Calculated properties

formula, theory, remark, result
the reaction (Cp)* → CHCHCHCHCH* on Mo(110), harmonic transition-state theory on optB88-vdW//rev-vdW-DF2, the same calculation in rev-vdW-DF2 missed its lab check on barriers, log10(kf/s⁻¹) at 200 °C 6.4; log10(kf/s⁻¹) at 300 °C 7.6; log10(kf/s⁻¹) at 400 °C 8.3; log10 of the reverse rate constant in s⁻¹ at 300 °C 2.7
surface reaction Rh(CH3)(CO)2_ads → Rh(CO)2_ads + CH3_ads over Rh(111), harmonic transition-state theory on RPBE//rev-vdW-DF2, -, "log10(kf/s⁻¹) at 200 °C 8.1; log10(kf/s⁻¹) at 300 °C 8.9; log10(kf/s⁻¹) at 400 °C 9.4; log10(k_rev/s⁻¹) at 300 °C, per site at unit coverages 9.9"